Calculated properties

Task: estimate the r2SCAN meta-GGA result for SiO2 (space group I-43m) (300 K).
Answer: frequency below which heat is carried (50%) 137 cm-1 and frequency below which heat is carried (90%) 410 cm-1

Task: estimate the r2SCAN meta-GGA result for Ba3Si6O9N4 (space group P3).
Answer: electron Frohlich coupling 2.41, electron polaron binding 131 meV, electron polaron mass 0.72 m_e, hole Frohlich coupling 8.98 and mean longitudinal polar phonon 53 meV

Q: What does HSE06 + SOC give for electrons in CsC4O3N2H4I (space group P-1) (remark: The electrons are so heavy that they may hop rather than move in bands, which the calculation assumes)?
A: The Seebeck coefficient at 900 K (doping 1e+18 per cm³) is -751 μV/K, the Seebeck coefficient at 900 K (doping 1e+19 per cm³) is -553 μV/K, the Seebeck coefficient at 900 K (doping 1e+20 per cm³) is -354 μV/K and the Seebeck coefficient at 900 K (doping 1e+21 per cm³) is -149 μV/K.

Task: estimate the r²SCAN + SOC result for valence-band holes in BaSr4S5 (space group Immm).
Answer: Seebeck coefficient at 900 K (doping 1e+18 per cm³) 761 μV/K, Seebeck coefficient at 900 K (doping 1e+19 per cm³) 563 μV/K, Seebeck coefficient at 900 K (doping 1e+20 per cm³) 366 μV/K and Seebeck coefficient at 900 K (doping 1e+21 per cm³) 179 μV/K